ωB97M(2)//PBE0-D3(BJ) predicts that the gas-phase reaction MgBr2 + H2O → MgBr(OH) + HBr (remark: not checked against measurements) has a reaction enthalpy at 298 K of 83.4 kJ/mol.
PBE0-D3(BJ) predicts that the gas-phase reaction VO(OiPr)3 → V(O)H(OiPr)2 + Me2CO (remark: not checked against measurements) has a reaction enthalpy at 298 K of 181.4 kJ/mol and a reaction entropy at 298 K and 1 bar of 206 J/(mol K).
RPBE//PBE0-D3(BJ) gives the gas-phase reaction SiI3N(C(CH3)(NCH3))(CH3) → SiI2N(C(CH3)(NCH3))(CH3) + I a reaction enthalpy at 298 K of 211.4 kJ/mol.
PW6B95-D3(BJ)//ωB97X-D3(BJ) predicts that the gas-phase silylation Zn(CH3)2 + SiH4 → Zn(SiH3)(CH3) + CH4 (remark: not checked against measurements) has a reaction enthalpy at 298 K of -42.1 kJ/mol.
optB88-vdW//PBE0-D3(BJ) predicts that the gas-phase reaction Al(CH3CH(CH2)CH3)3 → Al(CH3CH(CH2)CH3)2(CH3) + CH3CHCH2 (remark: not checked against measurements) has a reaction enthalpy at 298 K of 74.5 kJ/mol.
ωB97M-V//PBE0-D3(BJ) predicts that the gas-phase reaction Mo(NEtMe)4 → Mo(NHMe)(NEtMe)3 + C2H4 (remark: not checked against measurements) has a reaction enthalpy at 298 K of 88.4 kJ/mol, a Gibbs energy of reaction at 298 K and 1 bar of 34 kJ/mol, a Gibbs energy of reaction at 500 K and 1 bar of -3 kJ/mol and a Gibbs energy of reaction at 700 K and 1 bar of -41 kJ/mol.
rev-vdW-DF2//PBE0-D3(BJ) predicts that the gas-phase reaction ZrI4 → ZrI3 + I (remark: not checked against measurements) has a reaction enthalpy at 298 K of 338.4 kJ/mol.
CCSD(T)//ωB97X-D3(BJ) (ωB97X-V for some structures) predicts that the gas-phase reaction MoOF4 + SiH(NH2)3 → MoH(OSi(NH2)3)F4 (second reactant: a molecular model of a hydride on nitride; surface modeled: silicon nitride) (remark: not checked against measurements; the new group bends back onto the metal, which a surface may not allow) has a reaction enthalpy at 298 K of -27.7 kJ/mol.
CCSD(T)//ωB97X-D3(BJ) predicts that the gas-phase reaction CH3C(O)OH + Si(NH2)4 → NH3 + Si(NH2)3(OC(O)(CH3)) (second reactant: a molecular model of an amino group; surface modeled: silicon nitride) (remark: not checked against measurements) has a reaction enthalpy at 298 K of -46.0 kJ/mol.
PW6B95-D3(BJ)//ωB97X-D3(BJ) gives the gas-phase reaction Hf(CH3O)3Cp + SiH3OH → Hf(OSiH3)(CH3O)2Cp + CH3OH (second reactant: a molecular model of a lone silanol, in its smallest model; surface modeled: silica) (remark: not checked against measurements) a reaction enthalpy at 298 K of -25.2 kJ/mol.
CCSD(T)//PBE0-D3(BJ) predicts that the gas-phase reaction WOCl3 → WOCl2 + Cl (remark: a ground state's spin is unsure) has a reaction enthalpy at 298 K of 355.0 kJ/mol.
PBE0-D3(BJ) predicts that the gas-phase reaction Hf(OEt)4 → Hf(OH)(OEt)3 + C2H4 (remark: not checked against measurements) has a reaction enthalpy at 298 K of 74.5 kJ/mol and a reaction entropy at 298 K and 1 bar of 150 J/(mol K).
RPBE//PBE0-D3(BJ) predicts that the gas-phase reaction Ti(CH3)Cl3 → Ti(CH3)Cl2 + Cl (remark: not checked against measurements) has a reaction enthalpy at 298 K of 409.1 kJ/mol.
CCSD(T)//ωB97X-D3(BJ) gives the gas-phase abstraction MoO2Cl2 + SiCl3 → MoO2Cl + SiCl4 (remark: the same calculation in ωB97M-V missed its lab check on transition metals' reaction enthalpies) a reaction enthalpy at 298 K of -49.1 kJ/mol.
CCSD(T)//PBE0-D3(BJ) gives the gas-phase reaction Al(dmap)I2 → Al(dmap)I + I (dmap: 1-dimethylamino-2-propoxide) (remark: not checked against measurements) a reaction enthalpy at 298 K of 368.5 kJ/mol.
PBE0-D3(BJ) gives the gas-phase reaction GaBr3 + NH3 → GaBr2(NH2) + HBr (remark: not checked against measurements) a reaction enthalpy at 298 K of 74.1 kJ/mol and a reaction entropy at 298 K and 1 bar of 11 J/(mol K).
ωB97M-V//PBE0-D3(BJ) predicts that the gas-phase reaction WH6 + NH3 → WH5(NH2) + H2 (remark: not checked against measurements) has a reaction enthalpy at 298 K of -107.9 kJ/mol, a Gibbs energy of reaction at 298 K and 1 bar of -102 kJ/mol, a Gibbs energy of reaction at 500 K and 1 bar of -99 kJ/mol and a Gibbs energy of reaction at 700 K and 1 bar of -97 kJ/mol.
r2SCAN-D4//PBE0-D3(BJ) gives the gas-phase reaction AlH(CH3)F → Al(CH3) + HF (remark: not checked against measurements) a reaction enthalpy at 298 K of 316.0 kJ/mol.
ωB97M-V//ωB97X-D3(BJ) gives gas-phase abstraction from NbCl5 by SiH3 to form NbCl4 and SiH3Cl (remark: this method missed its lab check on transition metals' reaction enthalpies) a reaction enthalpy at 298 K of -197.9 kJ/mol, a Gibbs energy of reaction at 100 °C and 1 bar of -204.9 kJ/mol, a Gibbs energy of reaction at 200 °C and 1 bar of -206.3 kJ/mol, a Gibbs energy of reaction at 300 °C and 1 bar of -207.6 kJ/mol and a Gibbs energy of reaction at 400 °C and 1 bar of -208.7 kJ/mol.
r2SCAN-D4//PBE0-D3(BJ) predicts that the gas-phase reaction InMe2(OiPr) + H2O → InMe(OH)(OiPr) + CH4 (remark: not checked against measurements) has a reaction enthalpy at 298 K of -61.1 kJ/mol.
ωB97M-V//PBE0-D3(BJ) predicts that the gas-phase reaction GaH3 + H2O → GaH2(OH) + H2 (remark: not checked against measurements) has a reaction enthalpy at 298 K of -51.5 kJ/mol, a Gibbs energy of reaction at 298 K and 1 bar of -47 kJ/mol, a Gibbs energy of reaction at 500 K and 1 bar of -45 kJ/mol and a Gibbs energy of reaction at 700 K and 1 bar of -45 kJ/mol.
r2SCAN+rVV10//PBE0-D3(BJ) gives the gas-phase reaction SiH3Br → SiHBr + H2 (remark: not checked against measurements) a reaction enthalpy at 298 K of 205.0 kJ/mol.
PBE0-D3(BJ)//ωB97X-D3(BJ) predicts that the gas-phase reaction Mo(MeCp)(CO)(NO) + HOSiH2OSiH2OH → MoH(OSiH2OSiH2OH)(MeCp)(CO)(NO) (second reactant: a molecular model of a pair of neighbouring silanols; surface modeled: silica) (remark: not checked against measurements) has a reaction enthalpy at 298 K of -128.2 kJ/mol.
r2SCAN-D4//PBE0-D3(BJ) predicts that the gas-phase reaction Al(CH3CH(CH2)CH3)2Br → Al(CH3CH(CH2)CH3)(CH3CHCH2)Br + CH3 (remark: not checked against measurements) has a reaction enthalpy at 298 K of 284.6 kJ/mol.
PBE0-D3(BJ)//ωB97X-D3(BJ) predicts that gas-phase abstraction from IrCl3 by SiH3 to form IrCl2 and SiH3Cl (remark: the same calculation in ωB97M-V missed its lab check on transition metals' reaction enthalpies; strong spin-orbit coupling is left out) has a reaction enthalpy at 298 K of -201.2 kJ/mol.
r2SCAN-D4//ωB97X-D3(BJ) predicts that the gas-phase ligand-exchange reaction WF6 + AlH3 → WHF5 + AlH2F (remark: not checked against measurements) has a reaction enthalpy at 298 K of -4.0 kJ/mol.
ωB97M-V//PBE0-D3(BJ) predicts that the gas-phase reaction Ni(CO)4 → Ni(CO)3 + CO (remark: this method missed its lab check; unsure, as CCSD(T) disagrees) has a reaction enthalpy at 298 K of 95.4 kJ/mol.
PBE0-D3(BJ)//ωB97X-D3(BJ) predicts that the protonolysis reaction Zn(C2H5)2(g) + HCl(g) → Zn(C2H5)Cl(g) + C2H6(g) has a reaction enthalpy at 298 K of -171.3 kJ/mol.
rev-vdW-DF2//PBE0-D3(BJ) predicts that the gas-phase reaction Al(CH3CH(CH2)CH3)2(dmap) → Al(CH3NCH2CH(CH3)O)(CH3CH(CH2)CH3)2 + CH3 (dmap: 1-dimethylamino-2-propoxide) (remark: not checked against measurements) has a reaction enthalpy at 298 K of 292.8 kJ/mol.
r2SCAN-D4//ωB97X-D3(BJ) gives the gas-phase reaction Al(CH3CH(CH3)O)(CH3)2 + Si(NH2)4 → Al(NHSi(NH2)3)(CH3CH(CH3)O)(CH3) + CH4 (second reactant: a molecular model of an amino group; surface modeled: silicon nitride) (remark: not checked against measurements; the new group bends back onto the metal, which a surface may not allow) a reaction enthalpy at 298 K of -161.6 kJ/mol.
r2SCAN-D4//PBE0-D3(BJ) predicts that the gas-phase reaction Ti(NEtMe)(OMe)3 → Ti(NHMe)(OMe)3 + C2H4 (remark: not checked against measurements) has a reaction enthalpy at 298 K of 90.4 kJ/mol.
PBE0-D3(BJ) gives the gas-phase reaction Sb(NEtMe)3 + NH3 → Sb(NH2)(NEtMe)2 + HNEtMe (remark: not checked against measurements) a reaction enthalpy at 298 K of 5.1 kJ/mol and a reaction entropy at 298 K and 1 bar of 38 J/(mol K).